Simulation summary

Task: estimate the transition-state theory on HSE06-D3(BJ)//r²SCAN+rVV10 result for bis(ethylcyclopentadienyl)ruthenium adsorbed on amino-functionalized HfO2(001) (monoclinic phase, μ-NH2 coverage 3.8/nm², μ-OH coverage 3.8/nm²) (10 Pa gas pressure, 1.06 nm² cell) (remark: not checked against measurements; crowded by its periodic images; the slab has a lower form).
Answer: log10 of the equilibrium site occupancy (fraction of sites) by the intact molecule at 250 °C, neglecting reactions -3.2